First-principles data

Task: estimate the r²SCAN+rVV10 result for Na2ZrCl6 (R-3).
Answer: calculated band gap of the monolayer 4.31 eV

Q: What does PBE0 give for Al on Zr's site next to Ta on Hf's site in HfZrO4 (Pc) (an ordered alloy)?
A: The (+1/0) defect level above the top of the valence band is 1.27 eV, the (0/-1) defect level above the top of the valence band is 5.30 eV and the (-1/-2) defect level above the top of the valence band is 5.57 eV.

Q: What does r²SCAN+rVV10 give for neodymium tritelluride (NdTe₃) (Cmcm)?
A: The shortest Te–Te bond length is 3.09 angstrom and the Nd–Te nearest-neighbor distance is 3.23 angstrom.

Q: What does r²SCAN with HSE06 band edges give for In vacancy in In2S3 (R-3c) (in the growth that favours it most)?
A: The E_form (EF at midgap) is 1.53 eV.

Q: What does HSE give for the (011) surface of K3AsS4 (Pnma) (ending in half a plane of S over S, from the bulk band edges)?
A: The electron affinity is 2.91 eV.

Q: What does r²SCAN+U give for a neutral vacancy on the oxygen sublattice in palladium chromium oxide (PdCrO₂) (R3̄m) (μ_O at the O-rich limit)?
A: The ΔEf is 4.70 eV.

Q: What does r²SCAN+U give for a random solid solution of Ca₀.₇₅Y₀.₂₅TiO₃ (Pnma)?
A: The mixing energy is -4.2 meV per atom, the regular-solution coefficient of the mixing energy is -0.111 eV per shared site, the net spin magnetization is 0.05 μ_B/atom, the crystal density is 4.36 g/cm^3 and the unit-cell volume increase over the Vegard value is 0.1 %.

Task: estimate the r²SCAN result for a pair made of a vacancy on the phosphorus sublattice and a substitutional tellurium impurity at the phosphorus site in gallium(III) phosphide (GaP) (remark: Te_P–v_P can rearrange into a lower defect; v_P can rearrange into a lower defect).
Answer: pair binding energy (isolated defects minus complex) for (Te_P-V_P)•• formed from Te_P• + V_P• 0.14 eV and pair binding energy (isolated defects minus complex) for (Te_P-V_P)× formed from Te_P• + V_P′ 0.83 eV

Task: estimate the r²SCAN+rVV10 result for zirconium tantalum sulfide (Zr₃TaS₈) (R3̄m).
Answer: energy cost of exfoliation per unit area (ΔE_exf) 18.5 meV/Å², layer exfoliation energy (ΔE_exf) 69 meV per atom, exfoliation energy relative to a lower-energy bulk stacking 20.0 meV/Å², N(EF) of the monolayer 0.45 per eV per atom and work function of the layer 5.35 eV

Task: estimate the r²SCAN+rVV10 with HSE06 band edges result for a phosphorus-on-mercury antisite defect in sodium mercury phosphide (Na₄HgP₂) (R3̄m).
Answer: emission bandwidth at 300 K for electron capture by a center of charge +1 0.40 eV

Q: What does r²SCAN+rVV10 give for GaSiTe₃ (P3̄1m)?
A: The ionisation energy I of the free-standing layer is 5.42 eV, the monolayer electron affinity χ is 4.65 eV, the layer thickness between outermost atomic planes is 3.57 angstrom, the layer strain upon isolation from the bulk is 0.0 %, the interlayer spacing in the crystal is 7.11 angstrom and the distance of closest approach between atoms of different layers is 4.07 angstrom.

Q: What does r²SCAN give for a random solid solution of Ga₀.₅In₀.₅N (P6₃mc)?
A: The E_f is -0.33 eV/atom.

Q: What does r²SCAN+U give for iron(III) titanate (Fe₂TiO₅) (C2/c)?
A: The Fe–O nearest-neighbor distance is 1.89 angstrom and the Ti–O nearest-neighbor distance is 1.95 angstrom.

Q: What does r²SCAN with HSE06 band edges give for S on As's site in CoAs2 (P21/c) (site 4e at 0.16 0.13 0.83, in the growth that favours it most)?
A: The charge-state +1 formation energy (EF at the VB maximum) is 0.00 eV and the charge-state 0 formation energy (EF at the VB maximum) is 0.27 eV.

Task: estimate the r²SCAN result for a neutral vacancy on the zinc sublattice in LaZnSbO (P4/nmm) (μ_Zn at the Zn-rich limit).
Answer: unrelaxed defect formation energy 0.77 eV and total magnetic moment change ΔM 0.0 μB

Task: estimate the r²SCAN result for a (101̄0)-oriented surface of zirconium platinum antimonide (Zr₆PtSb₂) (P6̄2m) (Zr-terminated, with Sb beneath).
Answer: shift of the outer Zr atoms toward the vacuum, relative to the slab midplane -0.34 angstrom

Task: estimate the HSE result for CuBS₂(001) surface (P2₁) (CuS-terminated, with B beneath, from the bulk band edges).
Answer: ionization potential (IP) 5.93 eV

Q: What does r²SCAN with HSE06 band edges give for a hydrogen interstitial in magnesium beryllium tin phosphide (MgBeSn₂P₄) (I4̄)?
A: The (+1/-1) defect level above the top of the valence band is 1.25 eV and the (+1/-1) defect level below the bottom of the conduction band is 0.63 eV.

Q: What does r²SCAN give for the (001) surface of SrIrIn4 (Pmma) (ending in Sr over 2 In)?
A: The surface energy is 0.82 J/m².

Q: What does r²SCAN give for a dilute As solute in Zr3CuO (Cmcm) (remark: it replaces Cu; with a chemical potential of -0.34 eV for the replaced atom)?
A: The enthalpy of dissolution of the solute from its elemental form is -2.72 eV.

Q: What does r²SCAN with HSE06 band edges give for an aluminum self-interstitial in θ-aluminium oxide (C2/m) (remark: further charges may be stable)?
A: The zero-phonon energy for hole capture at a centre of charge +1 is 4.51 eV, the reorganization energy for hole capture by the q = +1 defect is 1.81 eV, the mean energy of the phonons coupled to hole capture by a centre of charge +1 is 90 meV, the lower bound to the Huang-Rhys S factor for hole capture at a centre in charge state +1 is 20.1, the classical hole capture barrier (q = +1) is 1.01 eV and the luminescence peak if a centre of charge +1 captures a hole radiatively is 2.70 eV.

Q: What does HSE give for a pair made of a vacancy on the oxygen sublattice and a substitutional indium impurity at the gallium site in beta-gallia (C2/m)?
A: The metastable (+2/+1) defect level above the top of the valence band is 3.09 eV, the metastable (+2/+1) defect level below the bottom of the conduction band is 1.10 eV, the metastable (+1/0) defect level above the top of the valence band is 2.10 eV and the metastable (+1/0) defect level below the bottom of the conduction band is 2.09 eV.

Task: estimate the r²SCAN result for Si₂BAs(101) surface (I4̄2d) (terminated by half a layer of Si, with As beneath).
Answer: onset of empty surface states below the bulk CB edge 0.11 eV and directionally averaged tensile surface stress 4.1 N/m

Q: What does r²SCAN give for a (112̄0)-oriented surface of calcium copper zinc phosphide (Ca₂CuZn₂P₃) (P6₃/mmc) (Ca₂CuZn₂P₃-terminated, with Ca₂CuZn₂P₃ beneath, from the bulk band edges)?
A: The ionization potential (IP) is 3.55 eV.

Q: What does r²SCAN give for the (112) surface of YbIrIn5 (P4/mmm) (ending in 2 In over YbIrIn)?
A: The directionally averaged tensile surface stress is 1.6 N/m.

Task: estimate the r²SCAN result for the (101) surface of SrIn2O4 (Pnma) (ending in O (out of InO) over O, In (out of InO) and Sr, from the bulk band edges).
Answer: electron affinity 4.28 eV

Task: estimate the HSE result for a vacancy on the titanium sublattice in half-Heusler TiPtGe (F4̄3m).
Answer: (-1/-2) defect level above the top of the valence band 0.59 eV, (-1/-2) defect level below the bottom of the conduction band 1.04 eV, (-2/-3) defect level above the top of the valence band 0.72 eV, (-2/-3) defect level below the bottom of the conduction band 0.91 eV, (-3/-4) defect level above the top of the valence band 0.79 eV and (-3/-4) defect level below the bottom of the conduction band 0.83 eV

Q: What does HSE give for a random alloy of In0.754Ga0.246P (F-43m)?
A: The bandgap calculated with spin–orbit coupling (SOC) is 1.63 eV and the calculated bowing parameter b of the energy gap is 0.61 eV.

Q: What does r²SCAN give for double perovskite Sr₂NiReO₆(001) surface (Sr₂O₂-terminated, with NiReO₄ beneath and, on the other side, NiReO₄-terminated, with Sr₂O₂ beneath)?
A: The average surface energy of the two slab faces is 1.25 J/m² and the mean direction-averaged surface stress (tensile positive) is 2.1 N/m.

Q: What does HSE give for ordered CuTe₀.₅S₁.₅(110) surface (Cc) (S-terminated, with Te and CuS beneath, from the bulk band edges)?
A: The ionization potential (IP) is 5.67 eV.

Q: What does r²SCAN give for a neutral K vacancy in KPr(SO4)2 (P-1) (K-rich)?
A: The ΔEf is 6.48 eV.

Q: What does r²SCAN give for F on C's site next to Ge on Si's site in 4H-SiC (P63mc)?
A: The metastable (+3/+2) defect level above the top of the valence band is 0.58 eV and the metastable (+2/+1) defect level above the top of the valence band is 0.45 eV.